formula	space group	system	functional	remark	result	measured
BaCa3Ge4O12	Pm	-1.2% biaxial strain in the (100) plane	DFT-HSE06	-	theoretical band gap 3.15 eV	-
LiAlW2O8	P-3m1	-	MACE-MPA-0 (machine-learned potential)	without LO-TO splitting	highest phonon wavenumber at q = 0 (without LO–TO splitting) 969 cm⁻¹	-
CoPt3GeSi3	Pm	-2.4% biaxial strain in the (010) plane	DFT-r2SCAN	-	longest Co bond length in the first coordination shell 2.962 Å; out-of-plane strain ε_⊥ for the (010) orientation 2.718 %	-
Ba3La3LuO9	R3	-	DFT-PBEsol	-	volumetric mass density 6.444 g/cc; mean nearest-neighbour (NN) spacing 2.360 Å; a-axis length 6.208 Å; lattice parameter c 26.58 Å; average Lu-site bond length (6 nearest neighbors) 2.270 Å	-
cadmium sulfide	R3m	+3% uniaxial strain along [1-100], other dimensions held	DFT-HSE06	-	theoretical band gap 2.09 eV	unstrained CdS (phase not stated): band gap 2.4 eV (bulk macrocrystals)
In2GaAlN4	Amm2	+0.5% uniaxial strain along [100]	DFT-HSE06	-	a-axis length 3.330 Å; b 6.631 Å; lattice parameter c 9.452 Å; volumetric mass density 6.084 g/cc; mean nearest-neighbour (NN) spacing 1.984 Å; shortest center-to-vertex distance in the Ga coordination polyhedron 1.963 Å	-
Rh3Ni2Cu	P3m1	-	MACE-MPA-0 (machine-learned potential)	-	E_form 0.07 eV atom⁻¹	-
Cu2RhBr6	R-3	-	rVV10	-	E_form -0.61 eV atom⁻¹	-